Computed values

At the RPBE//rev-vdW-DF2 level, cyclo-C(CH2CH3)(O)CCCHCH_ads at the Rh(211) surface (remark: the same calculation in rev-vdW-DF2 missed its lab check) shows a reaction energy to form it from the gases CH4, H2O and H2 of 9.62 eV.
At the r2SCAN-D4//PBE0-D3(BJ) level, the gas-phase reaction Mo(C2H4)(CO)5 → Mo(CO)5 + C2H4 (remark: this method missed its lab check) shows a bond dissociation enthalpy (BDE) at 298 K of 117.5 kJ mol⁻¹.
At the DFT-r2SCAN level, In segregated at the Σ5 (210)[001] symmetric tilt grain boundary in bcc Mo (one impurity atom per 0.89 nm²) (remark: only its sign was checked against measurements) shows a change in ideal work of separation per segregant atom, Rice-Wang thermodynamic model, segregant remaining at its as-fractured site (negative if embrittling) of -1.06 eV and a change in work of separation per area, solute retained at the site exposed by cleavage of -0.19 J/m2.
At the r2SCAN+rVV10//rev-vdW-DF2 level, the dissociation of adsorbed Al(CH3)3Cl into adsorbed Al(CH3)3 and Cl on the Al/Sc-terminated Al3Sc(111) surface (remark: the same calculation in rev-vdW-DF2 missed its lab check; an adsorbate has partly split; the path may rise further; only an estimate, as no saddle converged) shows an activation energy (Ea) relative to the adsorbed reactant state of 0.11 eV.
According to r2SCAN with semicore states, an O atom (bonded to 3 In and 1 Ga at 1.85 to 2.35 Å) in amorphous In-Ga-Zn-O (In:Ga:Zn = 4:1:1) (quenched, defect-free, sample ID 3) (remark: such values missed their lab check; a learned potential made the glass) has a C_Q (e²qQ/h) of ¹⁷O of 3.61 MHz.
According to RPBE//r2SCAN+rVV10, ruthenium (0001) surface, bare before adsorption, with 4.0 × 10¹⁴ N atoms/cm² adsorbed (surface unit cell of 0.76 nm²) (remark: r2SCAN+rVV10 missed its lab check on level shifts) has a work function Φ of 5.12 eV and a change in work function from the unmodified surface of 0.33 eV.
At the PBE0-D3(BJ) on r2SCAN+rVV10 geometries level, one Ar atom in amorphous phase of Al2O3 (bottleneck site of one supercell, within a ring formed by 6 Al and 6 O atoms, centred 1.42 Å from the closest atom of the undistorted network, shortest contact Ar···Al = 2.45 Å) (remark: not checked against measurements; a learned potential made the glass; bonds of the glass change) shows a permeation energy barrier ΔE_perm (top of the easiest pathway through the glass, with the free gas as zero) of 4.43 eV.
According to rev-vdW-DF2//r2SCAN+rVV10, the reaction Hf(NMe2)4 → C8H23HfN4* + H* (by C-H scission; Hf(NMe2)4 = tetrakis(dimethylamido)hafnium) on disordered RuO2 layer on Ru(0001), with 3.8 OH per nm² (a model of ruthenium's native oxide) (1.57 nm² surface unit cell) (remark: not checked against measurements; its electronic state is in doubt; one patch of a glass that a learned potential made; other bonds change too) has a reaction energy to the adsorbed products relative to the separated reactants (annealed surface) of -2.73 eV.
At the DFT-PBEsol level, polar orthorhombic (Pca21) ZrO2 with Y on 12.5% of the cation sites and compensating vacancies on 3.12% of the O sites, with the dopants filling adjacent cation planes in turn, normal to the polar phase's c axis (stress-free, Zr28Y4O62 cell) (remark: not checked against measurements; the polar phase is strongly distorted) shows a bulk modulus K (VRH) of 197 GPa and an isotropic aggregate shear modulus, (GV + GR)/2 of 82 GPa.
At the r2SCAN+rVV10 level, an unsupported w-GaN(10-10) film (P6_3mc, 6 cation layers) (2×1 slab, coverage of 2 NH3 per 33 Å² on each face) (remark: not checked against measurements) shows a polar displacement at the film center normalized to the bulk value (along the bulk polar direction) of 100 %, a modulus of the in-plane polar displacement uIP (cations relative to anions, slab centre) of 0.640 Å and an abs. OOP polar displacement, cations vs. anions, film center of 0.000 Å.
At the DFT-HSE06 level, interstitial C next to interstitial N in diamond cubic Si (space group Fd-3m) (charge 0, spin 1/2, about Cs symmetry, nucleus: Si with 4 Si at 2.32 to 2.36 Å, 3.36 Å from the atom with the most spin, mean of 2 alike) (remark: the isotropic part lacks core polarization) shows a Fermi-contact hyperfine coupling a for silicon-29 of -52.3 MHz and an anisotropic part b of the silicon-29 hyperfine interaction (where A∥ = a + 2b) of -5.27 MHz.
At the r2SCAN+rVV10//rev-vdW-DF2 level, H2O* dissociation into OH* and H* on the Si-terminated (112) surface of tetragonal MoSi2 with 12.1 preadsorbed O atoms per nm² (1.24 nm² surface supercell) (remark: not checked against measurements; the surface itself rearranges; the layer rearranges into a higher form than its reference, and a lower one may exist; the layer has a lower arrangement that the search missed; may include a further rebuilding of the surface) shows a reaction energy with each species adsorbed separately of -1.21 eV.
At the harmonic transition-state theory on optB88-vdW//rev-vdW-DF2 level, the reaction CHCHCHCC* → CCHCHCC* + H* on Mo/N-terminated β-Mo2N(001) (remark: the same calculation in rev-vdW-DF2 missed its lab check on barriers) shows a log10(kf/s⁻¹) at 200 °C of 4.2, a log10(kf/s⁻¹) at 300 °C of 5.9, a log10(kf/s⁻¹) at 400 °C of 7.1 and a log10 of the reverse rate coefficient in s⁻¹ per surface site at 300 °C, for unit coverages of the reacting species of 6.5.
At the transition-state theory on RPBE with r2SCAN+rVV10's prefactor level, a Co adatom on Au(111) (remark: the same calculation in r2SCAN+rVV10 missed its lab check on barriers; only a scale, as the barrier is under 3 kT) shows a per-path rate constant for hopping in the lowest-barrier direction at 100 °C of 2.4e+11 s⁻¹, a per-path rate constant for hopping in the lowest-barrier direction at 250 °C of 4.8e+11 s⁻¹ and a per-path rate constant for hopping in the lowest-barrier direction at 400 °C of 7.2e+11 s⁻¹.
At the RPBE//rev-vdW-DF2 level, SiBr2 adspecies on the Si termination of NbSi2(10-12) (remark: the same calculation in rev-vdW-DF2 missed its lab check) shows an Ead (negative = bound) of -1.28 eV and a reaction energy to form it from the gases HBr, SiH4 and H2 of -1.42 eV.
At the DFT (LDA) level, Ca-substituted perovskite BaZrO3 (1 Ca on Ba sites per 8 formula units) (stress-free, space group Pm, pseudocubic axes a ≤ b ≤ c) (remark: not checked against measurements; includes local shifts around the defects) shows a mean polar displacement Δ_Zr along a of 0.000 Å, a mean Zr polar displacement along the b axis of 0.045 Å and a mean polar displacement Δ_Zr along c of 0.023 Å.